hafnium silicide Hf₅Si₃ (P6₃/mcm, hexagonal), In incorporated on the Hf sublattice (15-fold site), on 1 of 20 sublattice sites by OFR2 (remark: doubtful: it includes the strain energy of another functional's geometry) => substitution energy 2.08 eV
ordered Sn₀.₅Ge₀.₅Se (P2₁/m, monoclinic), ultrathin sheet, N = 2 layers by HISS => calculated band gap 1.72 eV